DFT results

NiSi2 (Fm-3m), C at a vacancy of Ni near Ni on Si's site by RPBE (remark: not checked against measurements; the real crystal may never be dilute in its defects; may not be converged with the cell's size; may depend on the cell's size) -> formation energy relative to that of C on Si's site -0.93 eV